At the PET-MAD-S 1.6 (machine-learned potential) level, NaAgO [No. 216] (+1% biaxial strain in the (001) plane) (remark: without LO-TO splitting) shows a highest-frequency Γ mode without LO–TO splitting of 243 1/cm.
At the SevenNet-l3i5 (machine-learned potential) level, Sr2RuSnO6 [C2/m] (+1% uniaxial strain along [100]) shows a volume per atom of 13.3 Å3/atom.
According to r2SCAN+rVV10, TaPI [P-6m2] (remark: doubtful: it includes the strain energy of another functional's geometry) has a formation energy of -0.31 eV/atom.
According to r2SCAN meta-GGA, Ge$_2$Si [No. 119] (remark: without LO-TO splitting) has a highest-frequency Γ mode without LO–TO splitting of 408 1/cm.